| Compound | Symmetry | System | Theory | Remark | Result |
|---|---|---|---|---|---|
| tetragonal Co<sub>7</sub>Mn<sub>3</sub> | P4/mmm, #123 | (101) face, 9.6 Å film | PBEsol | not the ground state; doubtful | surface energy 3.2 J m⁻² |
| tetragonal Al<sub>3</sub>Cu<sub>2</sub>Ir | P4/mmm, #123 | neutral Al-on-Cu antisite, 24-atom cell | TASK | - | average DOS within approximately ±0.4 eV of the Fermi level 0.264 states/eV per atom |
| orthorhombic ordered CuIn<sub>1.5</sub>Ga<sub>1.5</sub>P<sub>2</sub>S<sub>2</sub> | I222, #23 | - | PET-OMAD-S (machine-learned potential) | - | polycrystalline shear wave velocity 2.635 km s⁻¹; Debye temperature from elastic constants 317.9 K |
| monoclinic NbLi<sub>5</sub>O<sub>5</sub> | C2/c, #15 | neutral Li vacancy (site 1 of 3), 44-atom cell | TASK | - | M<sub>tot</sub> per cell 1 μ_B; highest spin moment of any atom 0.226 μ_B |
| tetragonal GaMgPd<sub>4</sub>Y<sub>6</sub> | I4/mmm, #139 | - | r2SCAN | - | mean atomic volume 23 Å3/atom |
| Zr4CN2O | Cmmm | - | PBEsol | - | mean atomic volume 12 Å3/atom |
| hexagonal GaMg | P-6m2, #187 | (11-20) face, 9.5 Å film | rev-vdW-DF2 | doubtful | average DOS within approximately ±0.2 eV of the Fermi level 0.412 states/eV per atom |
| trigonal ordered HgS<sub>0.25</sub>Se<sub>0.75</sub> | P3m1, #156 | As atom occupying a S lattice site, 1 in 4 | r2SCAN | - | ΔE<sub>sub</sub> 1.1 eV |
| monoclinic Sr<sub>5</sub>N<sub>2</sub>SeS | Cm, #8 | - | LDA | - | directionally averaged hole effective mass (harmonic mean) 1.503 mₑ |
| tetragonal PdPt<sub>8</sub> | I4/mmm, #139 | (110) face, 11.7 Å film | BEEF-vdW | - | work function 5.9 eV |
| AuIn2Sn2Sb | R-3m | (10-10) surface, 9.2 Å film | WC | - | work function 4.2 eV |
| CaAu3Zn3 | - | (0001) film, about 10 Å thick (on the ordered crystal's own axes), with La for the outermost Ca | HSE03 | - | work function 3.2 eV |
| cubic IrMn<sub>3</sub> | Pm-3m, #221 | (111) face, 4.1 Å film | v2-sregTM | - | average DOS within approximately ±0.2 eV of the Fermi level 1.074 states/eV per atom |
| rhombohedral HfIn<sub>2</sub>MnO<sub>6</sub> | R3, #146 | neutral Hf-on-Mn antisite, 40-atom cell | PBEsol0 | - | theoretical largest energy gap near the Fermi level 2.129 eV; theoretical energy of the lowest unoccupied state relative to the highest occupied state 2.129 eV; M<sub>tot</sub> per cell 15 μ_B; highest spin moment of any atom 4.565 μ_B |
| Ir2Ni | I4/mmm | (110) surface, 9.5 Å film | PBEsol | - | surface energy 3.1 J m⁻² |
| A15 Nb3Pt | Pm-3n | Pb substituting for Nb, 16.7% Pb | LDA | - | average DOS within approximately ±0.4 eV of the Fermi level 0.890 states/eV per atom |